## orthorhombic AcUPO2 (Cmcm)
r²SCAN results
ΔHf: -2.95 eV atom⁻¹

## Hg3ZrSe2Cl6 (P21/c)
r2SCAN+rVV10 results
Hg 5d orbital occupancy per atom: 9.9
centre of gravity of the occupied Hg 5d states with respect to the top of the valence band: -5.46 eV
Zr 4d orbital occupancy per atom: 2.4
Se 4p orbital occupancy per atom: 4.6
centre of gravity of the occupied Se 4p states with respect to the top of the valence band: -1.80 eV
Cl 3p orbital occupancy per atom: 5.5

## rhombohedral strontium uranate
r2SCAN shifted to the HSE06 gap results
n(E ⊥ c) at 589 nm: 2.41
refractive index nc at 589 nm: 2.27

## YRh2Si (P63/mmc)
r²SCAN results
calculated bandgap energy: 0.00 eV